Simulation summary

Formula, Case, Theory, Remark, Result
gas-phase reaction Fe(C2H4)(CO)4 → Fe(CO)4 + C2H4, -, ωB97M(2)//PBE0-D3(BJ), this method missed its lab check; far from the other functionals; a ground state's spin is unsure, "bond dissociation enthalpy, ΔH_298 220.6 kJ mol⁻¹"
gas-phase reaction Pd(acac)2 → Pd(acac) + acac, acac: acetylacetonato, PBE0-D3(BJ), not checked against measurements, "bond dissociation enthalpy, ΔH_298 334.6 kJ mol⁻¹; reaction entropy at 298 K and 1 bar 237 J/(mol K)"
gas-phase reaction LaCp3(NCMe) → LaCp3 + MeCN, NCMe: acetonitrile, ωB97M-V//PBE0-D3(BJ), not checked against measurements, "bond dissociation enthalpy, ΔH_298 67.3 kJ mol⁻¹; reaction Gibbs free energy at 298 K and 1 bar 28 kJ mol⁻¹; reaction Gibbs free energy at 500 K and 1 bar -1 kJ mol⁻¹; reaction Gibbs free energy at 700 K and 1 bar -30 kJ mol⁻¹"
gas-phase reaction GeMe2(OH)2 → GeMe2(OH) + OH, -, ωB97M(2)//PBE0-D3(BJ), not checked against measurements, "bond dissociation enthalpy, ΔH_298 457.2 kJ mol⁻¹"
gas-phase reaction TiCl3 → TiCl2 + Cl, -, r2SCAN-D4//PBE0-D3(BJ), -, "bond dissociation enthalpy, ΔH_298 455.6 kJ mol⁻¹"
gas-phase reaction Zr(NMe2)(OiPr)3 → Zr(NMe2)(OiPr)2 + OiPr, -, PBE0-D3(BJ), not checked against measurements, "bond dissociation enthalpy, ΔH_298 461.2 kJ mol⁻¹; reaction entropy at 298 K and 1 bar 192 J/(mol K)"
the gas-phase reaction GaH3(OMe2) → GaH3 + Me2O, -, ωB97M-V//PBE0-D3(BJ), this method missed its lab check, "bond dissociation enthalpy, ΔH_298 63.6 kJ mol⁻¹; reaction Gibbs free energy at 298 K and 1 bar 25 kJ mol⁻¹; reaction Gibbs free energy at 500 K and 1 bar -1 kJ mol⁻¹; reaction Gibbs free energy at 700 K and 1 bar -27 kJ mol⁻¹"
gas-phase reaction BCl2(NEt2) → BCl(NEt2) + Cl, -, ωB97M(2)//PBE0-D3(BJ), not checked against measurements, "bond dissociation enthalpy, ΔH_298 506.8 kJ mol⁻¹"
gas-phase reaction SiHMe(OEt)2 → SiH(OEt)2 + Me, -, r2SCAN-D4//PBE0-D3(BJ), -, "bond dissociation enthalpy, ΔH_298 366.7 kJ mol⁻¹"
gas-phase reaction Mg(dmp)2 → Mg(dmp) + dmp, dmp: 3-dimethylaminopropyl, PBE0-D3(BJ), not checked against measurements, "bond dissociation enthalpy, ΔH_298 303.5 kJ mol⁻¹; reaction entropy at 298 K and 1 bar 222 J/(mol K)"
gas-phase reaction Ta(NEt)F3 → Ta(NEt)F2 + F, -, CCSD(T)//PBE0-D3(BJ), -, "bond dissociation enthalpy, ΔH_298 623.9 kJ mol⁻¹"
gas-phase reaction Se(SiH3)2 → Se(SiH3) + SiH3, -, r2SCAN-D4//PBE0-D3(BJ), -, "bond dissociation enthalpy, ΔH_298 304.8 kJ mol⁻¹"
the gas-phase reaction ZnH(vinyl) → ZnH + vinyl, -, CCSD(T)//PBE0-D3(BJ), not checked against measurements, "bond dissociation enthalpy, ΔH_298 352.5 kJ mol⁻¹"
gas-phase reaction GaCl2(OAc) → GaCl2 + OAc, -, ωB97M(2)//PBE0-D3(BJ), not checked against measurements, "bond dissociation enthalpy, ΔH_298 453.7 kJ mol⁻¹"
the gas-phase reaction BiMe2Cl → BiMe2 + Cl, -, PBE0-D3(BJ), not checked against measurements, "bond dissociation enthalpy, ΔH_298 329.4 kJ mol⁻¹; reaction entropy at 298 K and 1 bar 126 J/(mol K)"
gas-phase reaction BCpCl2 → BCl2 + Cp, -, ωB97M-V//PBE0-D3(BJ), not checked against measurements, "bond dissociation enthalpy, ΔH_298 363.6 kJ mol⁻¹; reaction Gibbs free energy at 298 K and 1 bar 309 kJ mol⁻¹; reaction Gibbs free energy at 500 K and 1 bar 271 kJ mol⁻¹; reaction Gibbs free energy at 700 K and 1 bar 233 kJ mol⁻¹"